Relaxed structures from a DFT study of CHOH adsorbed on Mo(110) precovered with 2.7 N(CH3)2 per nm²

They can include metastable forms and reference structures, such as a clean host or a free molecule. Learned potentials proposed many of the starting structures, and made any amorphous part.

A slab (C7H20Mo64N3O), relaxed in rev-vdW-DF2 with the first 32 atoms held:
95
Lattice="10.9074 0 0 -3.6358 10.2836 0 0 0 22.5" pbc="T T F"
Mo 0 0 6
Mo 2.727 0 6
Mo 5.454 0 6
Mo 8.181 0 6
Mo -0.909 2.571 6
Mo 1.818 2.571 6
Mo 4.545 2.571 6
Mo 7.272 2.571 6
Mo -1.818 5.142 6
Mo 0.909 5.142 6
Mo 3.636 5.142 6
Mo 6.363 5.142 6
Mo -2.727 7.713 6
Mo 0 7.713 6
Mo 2.727 7.713 6
Mo 5.454 7.713 6
Mo 0.909 1.285 8.226
Mo 3.636 1.285 8.226
Mo 6.363 1.285 8.226
Mo 9.089 1.285 8.226
Mo 0 3.856 8.226
Mo 2.727 3.856 8.226
Mo 5.454 3.856 8.226
Mo 8.181 3.856 8.226
Mo -0.909 6.427 8.226
Mo 1.818 6.427 8.226
Mo 4.545 6.427 8.226
Mo 7.272 6.427 8.226
Mo -1.818 8.998 8.226
Mo 0.909 8.998 8.226
Mo 3.636 8.998 8.226
Mo 6.363 8.998 8.226
Mo 4.574 2.598 10.401
Mo 0.922 5.142 10.443
Mo 8.169 7.696 10.427
Mo -0.907 2.581 10.486
Mo 1.816 2.58 10.474
Mo 7.255 2.577 10.466
Mo -1.806 5.124 10.473
Mo 3.653 5.141 10.465
Mo 6.362 5.145 10.481
Mo -0.017 7.713 10.46
Mo 2.724 7.729 10.494
Mo 5.44 7.735 10.46
Mo -3.629 10.281 10.458
Mo -0.903 10.278 10.452
Mo 1.819 10.273 10.504
Mo 4.552 10.28 10.463
Mo 7.294 6.467 12.548
Mo 9.12 1.231 12.56
Mo 3.652 1.297 12.608
Mo 6.329 1.347 12.584
Mo 2.667 3.827 12.568
Mo 1.792 6.405 12.556
Mo -0.884 6.463 12.559
Mo -1.818 9.019 12.611
Mo 6.322 9.002 12.61
Mo 0.937 1.244 12.661
Mo -0.019 3.79 12.696
Mo 5.522 3.879 12.693
Mo 8.21 3.922 12.697
Mo 4.498 6.375 12.698
Mo 3.642 8.908 12.719
Mo 0.961 9.065 12.765
C 2.531 0.227 14.103
H -0.963 9.321 14.301
N -1.352 3.842 14.456
N 4.984 5.107 14.454
N 2.344 9.037 14.486
H 6.174 0.895 14.759
H 9.398 1.71 14.774
H 3.003 4.325 14.785
H -1.237 5.968 14.798
H 6.933 5.955 14.78
H 2.173 6.936 14.856
C 9.494 2.664 15.336
C 3.925 4.605 15.341
C 6.068 5.55 15.345
C 2.422 10.234 15.338
O 2.38 0.641 15.442
H 2.537 1.607 15.432
C -1.216 5.004 15.35
C 2.258 7.894 15.408
H 5.137 0.08 15.939
H -0.491 2.561 15.941
H 4.272 3.716 15.904
H -0.265 4.957 15.914
H 8.626 2.731 16.02
H 6.455 4.708 15.953
H 5.718 6.349 16.026
H 3.166 7.823 16.039
H 3.295 10.171 16.016
H 8.859 5.053 16.079
H 3.612 5.377 16.072
H 1.373 7.984 16.068

A slab (C7H20Mo64N3O), relaxed in rev-vdW-DF2 with the first 32 atoms held:
95
Lattice="10.9074 0 0 -3.6358 10.2836 0 0 0 22.5" pbc="T T F"
Mo 0 0 6
Mo 2.727 0 6
Mo 5.454 0 6
Mo 8.181 0 6
Mo -0.909 2.571 6
Mo 1.818 2.571 6
Mo 4.545 2.571 6
Mo 7.272 2.571 6
Mo -1.818 5.142 6
Mo 0.909 5.142 6
Mo 3.636 5.142 6
Mo 6.363 5.142 6
Mo -2.727 7.713 6
Mo 0 7.713 6
Mo 2.727 7.713 6
Mo 5.454 7.713 6
Mo 0.909 1.285 8.226
Mo 3.636 1.285 8.226
Mo 6.363 1.285 8.226
Mo 9.089 1.285 8.226
Mo 0 3.856 8.226
Mo 2.727 3.856 8.226
Mo 5.454 3.856 8.226
Mo 8.181 3.856 8.226
Mo -0.909 6.427 8.226
Mo 1.818 6.427 8.226
Mo 4.545 6.427 8.226
Mo 7.272 6.427 8.226
Mo -1.818 8.998 8.226
Mo 0.909 8.998 8.226
Mo 3.636 8.998 8.226
Mo 6.363 8.998 8.226
Mo 8.183 -0.001 10.447
Mo 4.558 2.569 10.446
Mo 3.631 5.144 10.446
Mo 9.068 5.162 10.446
Mo 2.723 0.011 10.485
Mo 5.437 0.018 10.462
Mo 10.877 0.007 10.451
Mo 1.826 2.558 10.461
Mo 7.29 2.561 10.473
Mo 9.994 2.57 10.482
Mo 0.895 5.149 10.455
Mo 6.373 5.152 10.484
Mo -2.723 7.704 10.472
Mo 0.005 7.71 10.468
Mo 2.725 7.71 10.477
Mo 5.459 7.696 10.478
Mo 5.439 3.83 12.548
Mo 0.023 3.883 12.527
Mo -1.893 9.01 12.546
Mo 6.31 1.26 12.573
Mo 2.746 3.878 12.564
Mo 3.65 9.004 12.56
Mo 6.325 9.071 12.586
Mo 3.609 1.224 12.697
Mo 9.159 1.328 12.694
Mo 0.934 1.355 12.705
Mo 8.147 3.834 12.69
Mo 7.281 6.345 12.721
Mo 1.918 6.369 12.662
Mo -0.944 6.48 12.673
Mo 4.578 6.505 12.722
Mo 0.868 9.009 12.678
C 0.614 7.201 14.082
N 8.611 2.55 14.448
N 2.277 1.335 14.462
N 5.936 6.465 14.47
H -0.301 6.739 14.612
H 6.623 1.75 14.745
H -0.352 3.385 14.802
H 2.399 3.472 14.773
H 5.744 4.356 14.811
H 6.142 8.598 14.779
H -1.535 9.501 14.804
O 0.933 8.369 14.896
H 1.91 8.338 15.015
C 7.54 2.034 15.312
C 2.421 2.51 15.334
C 6.039 7.644 15.342
C 2.201 0.172 15.362
C 9.683 2.983 15.357
C 5.847 5.308 15.372
H 7.879 1.143 15.873
H 3.373 2.47 15.897
H 3.115 0.073 15.977
H 1.323 0.258 16.031
H 10.057 2.138 15.969
H 7.204 2.8 16.039
H 9.325 3.781 16.037
H 6.757 5.215 15.998
H 4.965 5.396 16.037
H 6.922 7.565 16.007
H 5.129 7.763 15.964
H 1.589 2.575 16.063

A slab (C7H20Mo64N3O), relaxed in rev-vdW-DF2 with the first 32 atoms held:
95
Lattice="10.9074 0 0 -3.6358 10.2836 0 0 0 22.5" pbc="T T F"
Mo 0 0 6
Mo 2.727 0 6
Mo 5.454 0 6
Mo 8.181 0 6
Mo -0.909 2.571 6
Mo 1.818 2.571 6
Mo 4.545 2.571 6
Mo 7.272 2.571 6
Mo -1.818 5.142 6
Mo 0.909 5.142 6
Mo 3.636 5.142 6
Mo 6.363 5.142 6
Mo -2.727 7.713 6
Mo 0 7.713 6
Mo 2.727 7.713 6
Mo 5.454 7.713 6
Mo 0.909 1.285 8.226
Mo 3.636 1.285 8.226
Mo 6.363 1.285 8.226
Mo 9.089 1.285 8.226
Mo 0 3.856 8.226
Mo 2.727 3.856 8.226
Mo 5.454 3.856 8.226
Mo 8.181 3.856 8.226
Mo -0.909 6.427 8.226
Mo 1.818 6.427 8.226
Mo 4.545 6.427 8.226
Mo 7.272 6.427 8.226
Mo -1.818 8.998 8.226
Mo 0.909 8.998 8.226
Mo 3.636 8.998 8.226
Mo 6.363 8.998 8.226
Mo 0.035 0.007 10.433
Mo 2.723 0.012 10.441
Mo 9.996 2.574 10.446
Mo 2.737 7.706 10.448
Mo 1.811 2.595 10.469
Mo 4.549 2.582 10.485
Mo 7.256 2.57 10.483
Mo -1.802 5.12 10.458
Mo 0.91 5.136 10.482
Mo 3.665 5.132 10.454
Mo 6.357 5.138 10.464
Mo -2.721 7.719 10.49
Mo -0.015 7.715 10.467
Mo 5.451 7.721 10.463
Mo 1.829 10.273 10.454
Mo 4.55 10.28 10.487
Mo 3.604 1.26 12.546
Mo 7.29 6.369 12.544
Mo 1.83 6.458 12.546
Mo 0.891 1.207 12.56
Mo 9.1 1.281 12.582
Mo 8.261 3.844 12.58
Mo 4.577 6.409 12.634
Mo 0.928 9.016 12.553
Mo 6.417 1.359 12.695
Mo 2.703 3.802 12.698
Mo 5.364 3.836 12.707
Mo 0.015 3.938 12.705
Mo -0.847 6.467 12.701
Mo -1.878 8.948 12.697
Mo 3.592 9.034 12.654
Mo 6.352 8.985 12.69
C 5.015 8.136 14.121
N 5.93 2.608 14.459
N 1.356 3.834 14.46
N -1.34 7.725 14.458
H 5.078 7.125 14.637
H 1.234 1.704 14.782
H 4.006 1.721 14.804
H 7.868 3.525 14.772
H 1.531 5.951 14.797
H 7.666 6.776 14.804
H 0.621 8.581 14.772
O 4.065 8.918 14.935
H 4.466 9.813 15.021
C 1.224 2.663 15.342
C 7.004 3.105 15.334
C -0.286 8.263 15.334
C 4.878 2.12 15.363
C 1.428 4.998 15.356
C -2.408 7.256 15.357
H 0.278 2.707 15.914
H -2.854 8.09 15.931
H -0.653 9.139 15.901
H 5.259 1.306 16.01
H 7.423 2.294 15.962
H 4.493 2.936 16.008
H 6.628 3.91 15.996
H 2.3 4.921 16.034
H 0.509 5.089 15.969
H 2.064 2.605 16.062
H -2.013 6.501 16.066
H 0.065 7.501 16.058

A slab (C7H20Mo64N3O), relaxed in rev-vdW-DF2 with the first 32 atoms held:
95
Lattice="10.9074 0 0 -3.6358 10.2836 0 0 0 22.5" pbc="T T F"
Mo 0 0 6
Mo 2.727 0 6
Mo 5.454 0 6
Mo 8.181 0 6
Mo -0.909 2.571 6
Mo 1.818 2.571 6
Mo 4.545 2.571 6
Mo 7.272 2.571 6
Mo -1.818 5.142 6
Mo 0.909 5.142 6
Mo 3.636 5.142 6
Mo 6.363 5.142 6
Mo -2.727 7.713 6
Mo 0 7.713 6
Mo 2.727 7.713 6
Mo 5.454 7.713 6
Mo 0.909 1.285 8.226
Mo 3.636 1.285 8.226
Mo 6.363 1.285 8.226
Mo 9.089 1.285 8.226
Mo 0 3.856 8.226
Mo 2.727 3.856 8.226
Mo 5.454 3.856 8.226
Mo 8.181 3.856 8.226
Mo -0.909 6.427 8.226
Mo 1.818 6.427 8.226
Mo 4.545 6.427 8.226
Mo 7.272 6.427 8.226
Mo -1.818 8.998 8.226
Mo 0.909 8.998 8.226
Mo 3.636 8.998 8.226
Mo 6.363 8.998 8.226
Mo 4.568 2.597 10.413
Mo 3.638 5.148 10.436
Mo 8.161 7.705 10.419
Mo -0.005 0.01 10.485
Mo 2.727 0.008 10.458
Mo 8.188 0.003 10.452
Mo -0.896 2.561 10.496
Mo 1.841 2.57 10.46
Mo 7.29 2.551 10.462
Mo 0.914 5.14 10.453
Mo 6.383 5.141 10.472
Mo 9.076 5.142 10.472
Mo -0.015 7.713 10.462
Mo 2.704 7.731 10.487
Mo 5.449 7.715 10.465
Mo 1.82 10.277 10.501
Mo 5.397 3.836 12.543
Mo -0.89 6.465 12.548
Mo 3.607 1.295 12.625
Mo 6.412 1.297 12.576
Mo 2.712 3.825 12.605
Mo 0.039 3.866 12.571
Mo 1.837 6.401 12.569
Mo 4.527 6.399 12.58
Mo 6.34 8.948 12.57
Mo -1.814 9.004 12.592
Mo 9.111 1.352 12.701
Mo 8.237 3.904 12.697
Mo 7.228 6.386 12.684
Mo 3.605 8.95 12.698
Mo 0.911 1.214 12.781
Mo 0.946 9.069 12.771
C 2.63 0.144 14.134
H -0.928 9.224 14.287
N 10.384 1.204 14.476
N 7.76 5.181 14.452
N 2.336 9.024 14.488
H -1.152 5.956 14.746
H 6.643 9.335 14.723
H 6.072 0.878 14.777
H 5.807 4.359 14.82
H 2.237 6.905 14.844
H -0.372 3.3 14.879
C 8.835 5.698 15.315
C 6.658 10.281 15.313
C -0.499 2.338 15.413
C 6.682 4.762 15.366
C 2.285 7.865 15.396
C 2.39 10.212 15.355
O 2.604 0.51 15.5
H 2.824 1.464 15.512
H 9.37 0.013 15.923
H 8.506 6.603 15.86
H 5.121 0.004 15.987
H 9.462 2.403 15.985
H 6.311 5.616 15.967
H 3.195 7.814 16.027
H -3.37 10.193 15.978
H 3.285 10.178 16.005
H 0.339 2.237 16.129
H 7.042 3.974 16.057
H 9.154 4.939 16.056
H 1.398 7.926 16.057

A slab (C7H20Mo64N3O), relaxed in rev-vdW-DF2 with the first 32 atoms held:
95
Lattice="10.9074 0 0 -3.6358 10.2836 0 0 0 22.5" pbc="T T F"
Mo 0 0 6
Mo 2.727 0 6
Mo 5.454 0 6
Mo 8.181 0 6
Mo -0.909 2.571 6
Mo 1.818 2.571 6
Mo 4.545 2.571 6
Mo 7.272 2.571 6
Mo -1.818 5.142 6
Mo 0.909 5.142 6
Mo 3.636 5.142 6
Mo 6.363 5.142 6
Mo -2.727 7.713 6
Mo 0 7.713 6
Mo 2.727 7.713 6
Mo 5.454 7.713 6
Mo 0.909 1.285 8.226
Mo 3.636 1.285 8.226
Mo 6.363 1.285 8.226
Mo 9.089 1.285 8.226
Mo 0 3.856 8.226
Mo 2.727 3.856 8.226
Mo 5.454 3.856 8.226
Mo 8.181 3.856 8.226
Mo -0.909 6.427 8.226
Mo 1.818 6.427 8.226
Mo 4.545 6.427 8.226
Mo 7.272 6.427 8.226
Mo -1.818 8.998 8.226
Mo 0.909 8.998 8.226
Mo 3.636 8.998 8.226
Mo 6.363 8.998 8.226
Mo 4.562 2.58 10.426
Mo 0.916 5.139 10.441
Mo 8.166 7.69 10.418
Mo 1.811 2.576 10.461
Mo 7.25 2.573 10.466
Mo 9.992 2.574 10.484
Mo -1.811 5.123 10.469
Mo 3.652 5.138 10.468
Mo 6.354 5.133 10.481
Mo -0.024 7.715 10.461
Mo 2.726 7.724 10.494
Mo 5.44 7.734 10.457
Mo -3.631 10.273 10.467
Mo -0.907 10.268 10.458
Mo 1.826 10.269 10.492
Mo 4.549 10.275 10.463
Mo 7.308 6.489 12.547
Mo 9.096 1.236 12.567
Mo 3.616 1.298 12.592
Mo 6.335 1.339 12.573
Mo 2.669 3.844 12.556
Mo 1.787 6.402 12.558
Mo -0.892 6.469 12.568
Mo -1.773 9.013 12.649
Mo 6.333 9.004 12.607
Mo 0.919 1.256 12.653
Mo -0.017 3.781 12.69
Mo 5.536 3.885 12.692
Mo 8.207 3.922 12.698
Mo 4.503 6.372 12.701
Mo 3.637 8.903 12.72
Mo 0.952 9.015 12.747
C 2.373 0.204 14.142
H 3.452 0.633 14.386
N -1.344 3.857 14.452
N 4.957 5.076 14.454
N 2.319 9.009 14.484
H 2.97 4.256 14.737
H 6.114 0.864 14.774
H 9.373 1.732 14.785
H 6.887 5.926 14.834
H -1.21 5.987 14.787
H 2.176 6.901 14.837
C 9.504 2.685 15.341
C 3.886 4.536 15.307
C -1.199 5.023 15.341
C 2.402 10.197 15.348
C 6.019 5.505 15.378
C 2.249 7.856 15.396
H -2.59 9.956 15.421
O 1.866 0.206 15.457
H 4.227 3.634 15.848
H -0.468 2.569 15.923
H -0.25 4.97 15.907
H 5.137 0.015 15.987
H 8.652 2.77 16.044
H 6.394 4.653 15.981
H 3.159 7.79 16.025
H 3.296 10.141 15.998
H 8.873 5.083 16.066
H 3.548 5.285 16.05
H 5.648 6.289 16.067
H 1.363 7.929 16.056

A slab (C6H18Mo64N3), relaxed in rev-vdW-DF2 with the first 32 atoms held:
91
Lattice="10.9074 0 0 -3.6358 10.2836 0 0 0 22.5" pbc="T T F"
Mo 0 0 6
Mo 2.727 0 6
Mo 5.454 0 6
Mo 8.181 0 6
Mo -0.909 2.571 6
Mo 1.818 2.571 6
Mo 4.545 2.571 6
Mo 7.272 2.571 6
Mo -1.818 5.142 6
Mo 0.909 5.142 6
Mo 3.636 5.142 6
Mo 6.363 5.142 6
Mo -2.727 7.713 6
Mo 0 7.713 6
Mo 2.727 7.713 6
Mo 5.454 7.713 6
Mo 0.909 1.285 8.226
Mo 3.636 1.285 8.226
Mo 6.363 1.285 8.226
Mo 9.089 1.285 8.226
Mo 0 3.856 8.226
Mo 2.727 3.856 8.226
Mo 5.454 3.856 8.226
Mo 8.181 3.856 8.226
Mo -0.909 6.427 8.226
Mo 1.818 6.427 8.226
Mo 4.545 6.427 8.226
Mo 7.272 6.427 8.226
Mo -1.818 8.998 8.226
Mo 0.909 8.998 8.226
Mo 3.636 8.998 8.226
Mo 6.363 8.998 8.226
Mo 4.554 2.57 10.444
Mo 4.549 10.281 10.444
Mo 2.716 0.011 10.479
Mo 5.442 0.007 10.461
Mo 10.885 0.006 10.461
Mo 1.825 2.558 10.468
Mo 7.29 2.564 10.466
Mo 9.994 2.568 10.479
Mo 0.907 5.148 10.451
Mo 3.624 5.147 10.455
Mo 6.37 5.149 10.487
Mo 9.079 5.162 10.455
Mo -2.723 7.707 10.466
Mo 0.003 7.713 10.454
Mo 2.734 7.703 10.465
Mo 5.462 7.699 10.483
Mo 0.017 3.904 12.549
Mo 6.311 1.258 12.563
Mo 5.44 3.819 12.55
Mo 2.737 3.899 12.556
Mo -0.941 6.425 12.608
Mo 1.843 6.455 12.608
Mo -1.81 8.952 12.561
Mo 0.915 8.966 12.596
Mo 3.636 8.998 12.587
Mo 6.325 9.07 12.578
Mo 3.61 1.223 12.687
Mo 0.938 1.346 12.696
Mo 9.169 1.318 12.696
Mo 8.136 3.81 12.703
Mo 7.281 6.33 12.707
Mo 4.558 6.5 12.704
N 5.919 6.448 14.445
N 2.29 1.301 14.452
N 8.608 2.529 14.455
H 6.632 1.696 14.756
H -0.37 3.397 14.817
H 2.39 3.434 14.775
H 5.726 4.335 14.791
H 6.129 8.581 14.76
H -1.506 9.46 14.793
C 2.242 0.132 15.347
C 7.542 2.001 15.321
C 2.429 2.473 15.333
C 5.817 5.292 15.349
C 6.012 7.627 15.322
C 9.679 2.962 15.367
H 3.176 0.035 15.934
H 7.893 1.117 15.886
H 3.386 2.438 15.886
H 5.095 7.749 15.93
H 1.386 0.211 16.047
H 10.072 2.11 15.957
H 7.198 2.766 16.045
H 6.719 5.2 15.985
H 4.926 5.38 16.001
H 6.886 7.543 15.996
H 1.603 2.524 16.069
H 9.31 3.737 16.066
